Simulation summary

## Zr2CN [P4/mmm, no. 123], neutral vacant nitrogen site, 32-atom cell, from the pure elements
PET-OMat-S (machine-learned potential) results
formation energy: 3.53 eV

## CuAu-ordered AlGaAs2, neutral vacant aluminum site, 32-atom cell, from the pure elements
MACE-MPA-0+D3(BJ) (machine-learned potential) results
formation energy: 2.99 eV